Calculated properties

the breakup of surface-bound CH2CHCHC into surface-bound CHCHCHC and H fragments on (021)-oriented, Si-terminated C49 TiSi2 (crystal axes chosen so that a < c < b) was studied in r2SCAN+rVV10//rev-vdW-DF2 (remark: not checked against measurements), where its reaction energy (each species adsorbed separately) equals 0.12 eV.
Within ωB97M-V//r2SCAN+rVV10, the reaction Cl* + PH2(tBu) → PH(tBu)* + HCl (PH2(tBu) = (tert-butyl)phosphine) on Si(100)-(2×1):Cl with one Cl per dimer atom (in-plane cell area 1.18 nm²) (remark: not checked against measurements) is found to have a reaction energy (from the separated reactants to the adsorbed products) of 0.27 eV, a reaction energy (from the separated reactants to the separated products) of 0.47 eV and a desorption energy of the gaseous product of 0.20 eV.
The etch step F2(g) → F (on 1 O and 1 Ti) + F (on 1 Ti) (F2 breaking its F-F bond) on (001)-oriented tetragonal SrTiO3 with a clean TiO2-terminated surface (1.21 nm² slab cell) was studied in ωB97M-V//r2SCAN+rVV10 (remark: not checked against measurements), where its reaction energy (from the separated reactants to the product) equals -3.35 eV.
Within r2SCAN+rVV10, the reaction O-H* + B2H6 → O-B2H5* + H2 on a-SiO2 in the dried state (surface concentration of free OH: 1.4/nm²) with Si sites that are strained and exposed (in-plane cell area 1.45 nm²) (remark: not checked against measurements; one patch of a glass that a learned potential made; other bonds change too; the gaseous product is hardly bound there; the slab has a lower form) is found to have a reaction energy (from the separated reactants to the adsorbed products) of 0.06 eV.
Within optB88-vdW//rev-vdW-DF2, the surface reaction cyclo[C(CH2)CHCHCHCHCH](ads) → cyclo[C(CH)CHCHCHCHCH](ads) + H(ads) on Mo(110) (remark: not checked against measurements) is found to have a reaction energy (each species adsorbed separately) of -0.09 eV.
Within HSE06-D3(BJ)//r2SCAN+rVV10, the reaction Ru(tmm)(CO)3 → RuC7H6O3* (in which the surface's Si-N bond parts; Ru(tmm)(CO)3 = tricarbonyl(trimethylenemethane)ruthenium) on amorphous Si2N2O with 1.7 NH2, 3.4 OH and 3.4 NH per nm² (1.18 nm² cell) (remark: not checked against measurements; its edge-sharing tetrahedra may be unusually reactive; one patch of a glass that a learned potential made; the slab has a lower form) is found to have a reaction energy (from the separated reactants to the adsorbed products) of -0.70 eV.
the reaction Ta(CH3O)5* + H* → Ta(CH3O)4* + CH3OH* on Al-terminated Al3Ta(110) was studied in r2SCAN+rVV10//rev-vdW-DF2 (remark: this method puts whole depositions too far uphill), where its reaction energy (each species adsorbed separately) equals 0.73 eV.
F–P bond cleavage in adsorbed PF, leaving F* and P*, on CoSi(100) with mixed Co/Si termination was studied in r2SCAN+rVV10//rev-vdW-DF2 (remark: not checked against measurements; the slab's lower magnetic state isn't used), where its reaction energy (each species adsorbed separately) equals -1.24 eV.
Within r2SCAN+rVV10//rev-vdW-DF2, the bond-breaking step that turns adsorbed CH3CH2CC into adsorbed CH3CHCC plus hydrogen adatom on Co/Si-terminated CoSi2(110) (remark: not checked against measurements) is found to have a reaction energy (each species adsorbed separately) of 0.33 eV.
The reaction Mo(cht)(CO)3 → C10H7MoO3* + H* (by C-H scission; Mo(cht)(CO)3 = tricarbonyl(cycloheptatriene)molybdenum) at a full inhibitor layer of (dimethylamino)trimethylsilane (bound by SiMe3(NMe2) → SiC5H14N* + ½ H2; 2.0 per nm²), less one molecule per cell, on bare W(110) slab (in-plane cell area 1.48 nm²) was studied in rev-vdW-DF2//r2SCAN+rVV10 (remark: not checked against measurements; other bonds change too), where its reaction energy (from the separated reactants to the adsorbed products) equals -5.44 eV.
Within rev-vdW-DF2//r2SCAN+rVV10, the reaction As (second layer) + Ge (top layer) → As (top layer) + Ge (second layer) (direct exchange between the top two layers; the two bonded atoms swap places directly, with no adatom or vacancy to help) on clean Si(001)-2x1, Ge top layer (in-plane supercell area 2.36 nm²) (remark: not checked against measurements) is found to have a reaction energy of -0.39 eV.
Within r2SCAN+rVV10, the reaction Si-N + HF → Si-F + H-N of one molecule with one Si-N bond in Si52N56H16 supercell representing Si-rich amorphous SiN:H with 13 at% H (at one 1.75 Å bond selected for its low-energy transition state, attacked Si coordinated to 3 N and 1 Si, leaving N to 3 Si at 113° and 116° to that bond) (remark: this method missed its lab check on reaction energies; the glass is a bond-switching model; the attacked bond doesn't fully break) is found to have a reaction energy (from the free gas and the empty glass, negative if favourable) of -0.91 eV.
Within rev-vdW-DF2, the reaction AlH2(iPr-amd)* → AlH2* + iPr-amd* on Al-terminated θ-CuAl2(001) (iPr-amd: N,N'-diisopropylacetamidinate) (remark: this method puts whole depositions too far uphill) is found to have a reaction energy (each species adsorbed separately) of 0.08 eV.
the bond-breaking step that turns adsorbed TiHCl into adsorbed TiCl plus hydrogen adatom on N/Ti-terminated TiN(100) was studied in RPBE//rev-vdW-DF2 (remark: this method puts whole depositions too far uphill), where its reaction energy (each species adsorbed separately) equals 1.27 eV.
the reaction Ru(acac)3* + H* → Ru(acac)2* + Hacac* on Ru(10-11) (Hacac: acetylacetone (enol), acac: acetylacetonate) was studied in RPBE//rev-vdW-DF2 (remark: this method puts whole depositions too far uphill; close to its periodic image, so may depend on the cell's size), where its reaction energy (each species adsorbed separately) equals 0.31 eV.
Within r2SCAN+rVV10//rev-vdW-DF2, the step c-[CH(O)CH2CH2CHCHCH2CH2CH](ad) → cod(ad) + O(ad) on the (111) facet of Ir (cod: 1,5-cyclooctadiene) (remark: not checked against measurements) is found to have a reaction energy (each species adsorbed separately) of -0.24 eV.
Within optB88-vdW//r2SCAN+rVV10, the reaction Ru(EtCp)2 → Ru(EtCp)* + EtCp* (Ru(EtCp)2 = bis(ethylcyclopentadienyl)ruthenium) on Cu native-oxide surrogate, Cu2O(100) with 5.6 bridging OH per square nanometer (in-plane cell area 1.43 nm²) (remark: not checked against measurements) is found to have a reaction energy (from the separated reactants to the adsorbed products) of 1.62 eV.
Within optB88-vdW//rev-vdW-DF2, the reaction Ru(acac)2(CO)2* → Ru(acac)2(CO)* + CO* on Al-terminated RuAl(100) (acac: acetylacetonate) (remark: this method puts whole depositions too far uphill) is found to have a reaction energy (each species adsorbed separately) of -1.14 eV.
Within RPBE//r2SCAN+rVV10, the etch step *NbOCl + *Cl → NbOCl2(g) (the Nb is an adatom, and takes Cl from the terrace) on Nb(110) + 4.9 Cl nm⁻² (terrace) (1.23 nm² slab cell) (remark: not checked against measurements; the open-shell product is less sure) is found to have a reaction energy (to the separated products) of 2.75 eV, a desorption energy of the gaseous product of 2.27 eV and a desorption energy of the gaseous product (from its lowest adsorbed form found) of 2.64 eV.
Within RPBE//r2SCAN+rVV10, the reaction O-H* + O-Zr(NMe2)3* → (O)2Zr(NMe2)2* + HNMe2 (later ligand exchange; following O-H* + Zr(NMe2)4 → O-Zr(NMe2)3* + HNMe2; the grafted Zr is bonded to two O of the surface) on hydroxylated monoclinic ZrO2(-111), with 4.5 bridging OH per nm² (1.33 nm² cell) (remark: not checked against measurements) is found to have a reaction energy (to the separated products, at the best site found) of -0.36 eV and a reaction energy (to the adsorbed products, before desorption) of 0.17 eV.
Within RPBE//rev-vdW-DF2, the elementary step *SiH4 → *SiH3 + *H on tetragonal-phase MoSi2(110) with mixed Mo/Si termination (remark: not checked against measurements) is found to have a reaction energy (each species adsorbed separately) of 0.02 eV.
The reaction Si-Si + H2 → Si-H + H-Si of one molecule with one Si-Si bond in hydrogenated amorphous Si network (H12Si108) in which 10% of the atoms are H (averaged over 3 representative bonds) was studied in r2SCAN on r2SCAN+rVV10 geometries (remark: the same calculation in r2SCAN+rVV10 missed its lab check on reaction energies; a learned potential made the glass; some cells of the glass have a lower form), where its reaction energy (from the free gas and the empty glass, negative if favourable) equals 0.96 eV.
Within rev-vdW-DF2, CH2* → CH* + H* on the Ni/Si-terminated NiSi(010) surface (lattice parameters b < a < c) (remark: not checked against measurements) is found to have a reaction energy (each species adsorbed separately) of 0.21 eV.
the elementary step cyclo-CH(SiH2)CHCHCHCH* → (Cp)* + SiH2* on the Si termination of IrSi(011) (cell axes b < a < c) was studied in r2SCAN+rVV10//rev-vdW-DF2 (remark: not checked against measurements), where its reaction energy (each species adsorbed separately) equals 0.30 eV.